compound; case; theory; remark; E_form, charge state +2 [eV]
self-trapped holes (a peroxide at charge +2) in amorphous InGaZnO4 of low density (5.24 g/cm³); mean over sites at the top of the valence band, Fermi level at the conduction band minimum, against the perfect film; HSE; "a learned potential made the glass; not checked against measurements, and a related check on crystals missed"; 3.72